DFT results

According to PBE+D3, Al substituting for Ge (site 2 of 5) in Ge5SiN8 in Pm (1 in 10) (remark: doubtful) has a net spin magnetization integrated over the cell of 0.000 Bohr magnetons and a largest single-site spin moment (m_max) of 0.000 Bohr magnetons.

At the LDA level, As substituting for Se (site 3 of 4) in trigonal Hf2ZrS2Se4 in P3m1 (site fraction 1/16) (remark: doubtful) shows a net spin magnetization integrated over the cell of 0.000 Bohr magnetons and a largest single-site spin moment (m_max) of 0.000 Bohr magnetons.

At the r2SCAN level, neutral antisite Al on the As sublattice in tetragonal Al3PAs2 in I-4m2 (supercell size: 30 atoms) shows a net spin magnetization integrated over the cell of 1.996 Bohr magnetons and a largest single-site spin moment (m_max) of 0.178 Bohr magnetons.

At the HSE06 level, neutral F at an interstitial site in rhombohedral InScZnO4 in R3m (supercell size: 28 atoms) (remark: doubtful) shows a net spin magnetization integrated over the cell of 0.001 Bohr magnetons and a largest single-site spin moment (m_max) of 0.059 Bohr magnetons.

At the TPSS level, S substituting for Cl in CaHCl in P63/mmc (1 in 8) (remark: doubtful: the moment doesn't fit the electron count, so bands are partly filled on this k-mesh) shows a net spin magnetization integrated over the cell of 0.778 Bohr magnetons and a largest single-site spin moment (m_max) of 0.215 Bohr magnetons.

According to r2SCAN, Pb substituting for Sn in triclinic CuSnF6 in P-1 (site fraction 1/4) has a net spin magnetization integrated over the cell of 4 Bohr magnetons and a largest single-site spin moment (m_max) of 0.842 Bohr magnetons.

According to LDA, In substituting for Si in wurtzite SiC (site fraction 1/18) (remark: doubtful) has a net spin magnetization integrated over the cell of 0.000 Bohr magnetons and a largest single-site spin moment (m_max) of 0.000 Bohr magnetons.

At the rSCAN level, a neutral Ga vacancy in ZnGaPS in R3m (28-atom cell) shows a net spin magnetization integrated over the cell of 3 Bohr magnetons and a largest single-site spin moment (m_max) of 0.301 Bohr magnetons.

At the r2SCAN+rVV10 level, Pb substituting for Al in rhombohedral ordered ScIn0.5Al0.5O3 in R3 (site fraction 1/4) shows a net spin magnetization integrated over the cell of 1 Bohr magnetons and a largest single-site spin moment (m_max) of 0.144 Bohr magnetons.

According to PBE, C substituting for N (site 4 of 4) in monoclinic ordered MgGe0.5Si0.5N2 in Pc (site fraction 1/16) has a net spin magnetization integrated over the cell of 1 Bohr magnetons and a largest single-site spin moment (m_max) of 0.783 Bohr magnetons.

According to PW91, a neutral Fe vacancy in half-Heusler NbFeSb (supercell size: 24 atoms) (remark: doubtful: the moment doesn't fit the electron count, so bands are partly filled on this k-mesh) has a net spin magnetization integrated over the cell of 1.688 Bohr magnetons and a largest single-site spin moment (m_max) of 0.144 Bohr magnetons.

According to PBEsol, Al substituting for Si (next to 4 N) in Y2Si3N4O3 in P-421m (1 in 12) (remark: doubtful) has a net spin magnetization integrated over the cell of 0.001 Bohr magnetons and a largest single-site spin moment (m_max) of 0.000 Bohr magnetons.

At the PBEsol level, neutral F at an interstitial site in cuprite (Cu2O) (supercell size: 24 atoms) (remark: doubtful: the moment doesn't fit the electron count, so bands are partly filled on this k-mesh) shows a net spin magnetization integrated over the cell of 0.687 Bohr magnetons and a largest single-site spin moment (m_max) of 0.074 Bohr magnetons.

According to PBEsol, Sb substituting for Se in CdSeO3 in Pnma (12.5% Sb) has a net spin magnetization integrated over the cell of 1 Bohr magnetons and a largest single-site spin moment (m_max) of 0.123 Bohr magnetons.

At the r2SCAN level, Zn substituting for Ga in tetragonal Ga2S2Te in I41md (25% Zn doping) shows a net spin magnetization integrated over the cell of 0.984 Bohr magnetons and a largest single-site spin moment (m_max) of 0.320 Bohr magnetons.

At the HSE06 level, Bi substituting for Te in hexagonal ZnTe in P63mc (site fraction 1/18) (remark: doubtful) shows a net spin magnetization integrated over the cell of 1 Bohr magnetons.